Calculated properties

HSE06 ΔSCF on r2SCAN geometries gives a Zn atom (neighbours O at 1.99, 2.02, 2.06, 2.07 and 2.19 Å; nearest metal Ga at 2.63 Å) in amorphous InGaZnO4 of low density (5.24 g/cm³) (defect-free, quenched sample 5) (remark: not checked against measurements; a learned potential made the glass) a Zn 2p XPS binding energy shift vs. the mean over Zn atoms in the defect-free film of -0.04 eV.